First-principles data

Q: What does LAK on r2SCAN geometries give for an In atom (bonded to 6 O; 2.38 Å from the defect) at an O vacancy holding two H (charge +2; as one H on metal and a hydroxyl; the missing O was bonded to 4 In; nearest metals In at 2.1 Å, In at 2.2 Å, In at 2.3 Å, In at 2.6 Å and In at 3.6 Å) in amorphous In-Ga oxide (In:Ga = 2:1) (remark: such values missed their lab check, which had only other elements; a learned potential made the glass; the sign means little, as η is near 1)?
A: The ¹¹⁵In NMR quadrupolar coupling parameter C_Q is -127 MHz.

Task: estimate the LAK on r2SCAN geometries result for an In atom (bonded to 5 O; 1.83 Å from the defect) at an O vacancy (charge 0; the missing O was bonded to 1 In, 1 Ga and 2 Zn; nearest metals Ga at 1.7 Å, Zn at 1.7 Å, In at 1.8 Å, Zn at 2.3 Å and In at 3.4 Å) in a-In–Ga–Zn–O with cation ratio In:Ga:Zn = 1:1:2 (remark: such values missed their lab check, which had only other elements; a learned potential made the glass; the sign means little, as η is near 1).
Answer: ¹¹⁵In NMR quadrupolar coupling parameter C_Q 198 MHz

Task: estimate the HSE06 on r2SCAN geometries result for an In atom (bonded to 5 O; 2.22 Å from the defect) at an O vacancy (charge +2; the missing O was bonded to 2 In and 2 Zn; nearest metals In at 2.0 Å, In at 2.2 Å, Zn at 2.7 Å, Zn at 3.2 Å and Zn at 3.7 Å) in a-In–Ga–Zn–O with cation ratio In:Ga:Zn = 1:3:2 (remark: such values missed their lab check, which had only other elements; a learned potential made the glass).
Answer: ¹¹⁵In NMR quadrupolar coupling parameter C_Q 362 MHz

Task: estimate the LAK on r2SCAN geometries result for an In atom (bonded to 6 O; to 5 O without the defect; 3.26 Å from the defect) at interstitial H (charge -1; as a hydroxyl; nearest metals Zn at 2.4 Å, Ga at 2.5 Å, In at 2.6 Å, In at 2.7 Å and Zn at 3.0 Å) in amorphous InGaZnO4 (cooled at 3 K/ps) (remark: such values missed their lab check, which had only other elements; a learned potential made the glass; it may ionize in a larger cell; metals trap two of the electrons, and in HSE06 such forms are almost never as stable as charge +1; includes a lasting rearrangement of the glass; the sign means little, as η is near 1).
Answer: ¹¹⁵In NMR quadrupolar coupling parameter C_Q 121 MHz

Task: estimate the LAK on r2SCAN geometries result for an In atom (bonded to 5 O; 2.24 Å from the defect) at interstitial H (charge -1; as a hydroxyl; nearest metals In at 2.2 Å, In at 2.4 Å, In at 2.5 Å, In at 3.0 Å and In at 3.4 Å) in a-In2O3 (remark: such values missed their lab check, which had only other elements; a learned potential made the glass; it may ionize in a larger cell; metals trap two of the electrons, and in HSE06 such forms are almost never as stable as charge +1).
Answer: ¹¹⁵In NMR quadrupolar coupling parameter C_Q 308 MHz

Q: What does LAK on r2SCAN geometries give for an In atom (bonded to 5 O; 2.85 Å from the defect) at an O vacancy holding two H (charge +2; as one H on metal and a hydroxyl; the missing O was bonded to 2 In, 1 Ga and 1 Zn; nearest metals In at 2.1 Å, Zn at 2.2 Å, In at 2.2 Å, Ga at 2.4 Å and Ga at 3.7 Å) in a-In–Ga–Zn–O with cation ratio In:Ga:Zn = 10:1:1 (remark: such values missed their lab check, which had only other elements; a learned potential made the glass)?
A: The ¹¹⁵In NMR quadrupolar coupling parameter C_Q is -214 MHz.

Q: What does LAK on r2SCAN geometries give for an In atom (bonded to 5 O; 3.50 Å from the defect) at interstitial H (charge -1; as H on metal; nearest metals Ga at 1.6 Å, In at 2.2 Å, Ga at 3.0 Å, Zn at 3.0 Å and Ga at 3.3 Å) in a-In–Ga–Zn–O with cation ratio In:Ga:Zn = 2:3:1 (remark: such values missed their lab check, which had only other elements; a learned potential made the glass; usually not the lowest form at this charge; includes a lasting rearrangement of the glass)?
A: The ¹¹⁵In NMR quadrupolar coupling parameter C_Q is 156 MHz.

Task: estimate the LAK on r2SCAN geometries result for an In atom (bonded to 6 O; 3.17 Å from the defect) at an O vacancy holding two H (charge 0; as two H on metals; the missing O was bonded to 2 In and 1 Zn; nearest metals In at 2.1 Å, In at 2.1 Å, Zn at 2.2 Å, In at 3.2 Å and Zn at 3.2 Å) in a-In–Ga–Zn–O with cation ratio In:Ga:Zn = 5:1:3 (remark: such values missed their lab check, which had only other elements; a learned potential made the glass).
Answer: ¹¹⁵In NMR quadrupolar coupling parameter C_Q 77 MHz

Task: estimate the HSE06 on r2SCAN geometries result for an In atom (with a share of the trapped electrons; neighbours O at 2.13, 2.17 and 2.18 Å; nearest metal In at 2.87 Å; 2.81 Å from the defect) at interstitial H (charge -1; as a hydroxyl; nearest metals Zn at 2.5 Å, Ga at 2.5 Å, In at 2.7 Å, In at 2.8 Å and Ga at 3.0 Å) in a-In–Ga–Zn–O with cation ratio In:Ga:Zn = 3:2:1 (remark: such values missed their lab check, which had only other elements; a learned potential made the glass; metals trap two of the electrons, and in HSE06 such forms are almost never as stable as charge +1; the sign means little, as η is near 1).
Answer: ¹¹⁵In NMR quadrupolar coupling parameter C_Q -247 MHz and electric field gradient asymmetry parameter 0.89

Q: What does LAK on r2SCAN geometries give for an In atom (bonded to 5 O; 3.78 Å from the defect) at an O vacancy (charge 0; the missing O was bonded to 2 In and 1 Zn; nearest metals Zn at 1.7 Å, In at 1.9 Å, In at 2.1 Å, In at 3.3 Å and Zn at 3.5 Å) in a-In–Ga–Zn–O with cation ratio In:Ga:Zn = 2:1:3 (remark: such values missed their lab check, which had only other elements; a learned potential made the glass; it may ionize in a larger cell)?
A: The ¹¹⁵In NMR quadrupolar coupling parameter C_Q is -160 MHz.

Task: estimate the r²SCAN result for an In atom (bonded to 6 O; 3.26 Å from the defect) at an O vacancy (charge +2; the missing O was bonded to 2 In and 1 Ga; nearest metals In at 2.1 Å, Ga at 2.5 Å, In at 2.6 Å, In at 3.2 Å and In at 3.3 Å) in a-InGaO (In:Ga = 1:1) (remark: such values missed their lab check, which had only other elements; a learned potential made the glass; includes a lasting rearrangement of the glass).
Answer: ¹¹⁵In NMR quadrupolar coupling parameter C_Q 206 MHz and electric field gradient asymmetry parameter 0.77

Q: What does HSE06 on r2SCAN geometries give for an In atom (bonded to 5 O at 2.01 to 2.36 Å) in a-InZnO (In:Zn = 1:1) (defect-free, melt-quenched sample 4) (remark: such values missed their lab check, which had only other elements; a learned potential made the glass)?
A: The ¹¹⁵In NMR quadrupolar coupling parameter C_Q is -434 MHz.

Task: estimate the r²SCAN result for an In atom (bonded to 5 O at 2.09 to 2.27 Å) (the higher in coupling of 2 such) in a-In–Ga–Zn–O with cation ratio In:Ga:Zn = 2:2:1 (defect-free, melt-quenched sample 7) (remark: such values missed their lab check, which had only other elements; a learned potential made the glass).
Answer: ¹¹⁵In NMR quadrupolar coupling parameter C_Q 328 MHz and electric field gradient asymmetry parameter 0.64

Task: estimate the HSE06 on r2SCAN geometries result for an In atom (bonded to 6 O; to 5 O without the defect; 3.69 Å from the defect) at interstitial H (charge +1; as a hydroxyl; nearest metals In at 2.6 Å, In at 2.6 Å, In at 2.7 Å, In at 3.2 Å and In at 3.5 Å) in a-In–Ga–Zn–O with cation ratio In:Ga:Zn = 4:1:1 (remark: such values missed their lab check, which had only other elements; a learned potential made the glass; the structure isn't a minimum in HSE06).
Answer: ¹¹⁵In NMR quadrupolar coupling parameter C_Q -251 MHz

Task: estimate the r²SCAN result for an In atom (bonded to 6 O; 3.00 Å from the defect) at interstitial H (charge +1; as a hydroxyl; nearest metals Ga at 2.4 Å, In at 2.6 Å, In at 2.7 Å, In at 2.9 Å and In at 3.0 Å) in a-In–Ga–Zn–O with cation ratio In:Ga:Zn = 1:2:1 (remark: such values missed their lab check, which had only other elements; a learned potential made the glass).
Answer: ¹¹⁵In NMR quadrupolar coupling parameter C_Q -279 MHz and electric field gradient asymmetry parameter 0.57

Q: What does HSE06 on r2SCAN geometries give for an In atom (bonded to 6 O; 2.58 Å from the defect) at interstitial H (charge +1; as a hydroxyl; nearest metals Zn at 2.2 Å, Zn at 2.5 Å, In at 2.6 Å, In at 2.7 Å and Ga at 2.9 Å) in a-In–Ga–Zn–O with cation ratio In:Ga:Zn = 5:1:6 (remark: such values missed their lab check, which had only other elements; a learned potential made the glass)?
A: The ¹¹⁵In NMR quadrupolar coupling parameter C_Q is -197 MHz.

Q: What does r²SCAN give for an In atom (with a share of the trapped electrons; neighbours O at 2.07, 2.14 and 2.15 Å; nearest metal In at 2.87 Å; 1.81 Å from the defect) at an O vacancy (charge 0; the missing O was bonded to 4 In; nearest metals In at 1.8 Å, In at 2.2 Å, In at 2.3 Å, In at 2.4 Å and Ga at 3.6 Å) in a-InGaO (In:Ga = 3:1) (remark: such values missed their lab check, which had only other elements; a learned potential made the glass)?
A: The ¹¹⁵In NMR quadrupolar coupling parameter C_Q is 244 MHz and the electric field gradient asymmetry parameter is 0.08.

Task: estimate the HSE06 on r2SCAN geometries result for an In atom (bonded to 5 O at 2.07 to 2.23 Å) (the lower in coupling of 2 such) in a-In–Ga–Zn–O with cation ratio In:Ga:Zn = 3:1:2 (defect-free, melt-quenched sample 2) (remark: such values missed their lab check, which had only other elements; a learned potential made the glass).
Answer: ¹¹⁵In NMR quadrupolar coupling parameter C_Q -261 MHz

Q: What does LAK on r2SCAN geometries give for an In atom (bonded to 5 O; 3.17 Å from the defect) at interstitial H (charge +1; as a hydroxyl; nearest metals Ga at 2.3 Å, Zn at 2.5 Å, In at 2.7 Å, Ga at 2.7 Å and Zn at 2.8 Å) in amorphous In-Ga-Zn oxide (In:Ga:Zn = 2:1:1) (remark: such values missed their lab check, which had only other elements; a learned potential made the glass)?
A: The ¹¹⁵In NMR quadrupolar coupling parameter C_Q is 153 MHz.

Task: estimate the LAK on r2SCAN geometries result for an In atom (bonded to 5 O; 2.03 Å from the defect) at an O vacancy (charge 0; the missing O was bonded to 4 In; nearest metals In at 2.0 Å, In at 2.1 Å, In at 2.3 Å, In at 2.4 Å and In at 3.5 Å) in a-InZnO (In:Zn = 5:1) (remark: such values missed their lab check, which had only other elements; a learned potential made the glass; it may ionize in a larger cell).
Answer: ¹¹⁵In NMR quadrupolar coupling parameter C_Q 230 MHz

Q: What does LAK on r2SCAN geometries give for an In atom (bonded to 5 O; 3.00 Å from the defect) at interstitial H (charge +1; as a hydroxyl; nearest metals Zn at 2.4 Å, Ga at 2.5 Å, Zn at 2.7 Å, Zn at 2.7 Å and Zn at 2.7 Å) in a-In–Ga–Zn–O with cation ratio In:Ga:Zn = 1:1:4 (remark: such values missed their lab check, which had only other elements; a learned potential made the glass; includes a lasting rearrangement of the glass)?
A: The ¹¹⁵In NMR quadrupolar coupling parameter C_Q is -192 MHz.

Q: What does HSE06 on r2SCAN geometries give for an In atom (bonded to 6 O at 2.08 to 2.32 Å) in amorphous In-Ga oxide (In:Ga = 1:5) (defect-free, quenched sample 1) (remark: such values missed their lab check, which had only other elements; a learned potential made the glass)?
A: The ¹¹⁵In NMR quadrupolar coupling parameter C_Q is 260 MHz.

Q: What does r²SCAN give for an In atom (bonded to 6 O at 2.13 to 2.25 Å) in a-InZnO (In:Zn = 1:3) (defect-free, melt-quenched sample 1) (remark: such values missed their lab check, which had only other elements; a learned potential made the glass)?
A: The ¹¹⁵In NMR quadrupolar coupling parameter C_Q is 65 MHz and the electric field gradient asymmetry parameter is 0.88.

Task: estimate the LAK on r2SCAN geometries result for an In atom (bonded to 6 O; 3.39 Å from the defect) at an O vacancy (charge +2; the missing O was bonded to 2 In and 2 Ga; nearest metals Ga at 2.3 Å, In at 2.3 Å, Ga at 2.6 Å, In at 2.6 Å and In at 3.4 Å) in amorphous In-Ga-Zn oxide (In:Ga:Zn = 4:2:3) (remark: such values missed their lab check, which had only other elements; a learned potential made the glass).
Answer: ¹¹⁵In NMR quadrupolar coupling parameter C_Q 229 MHz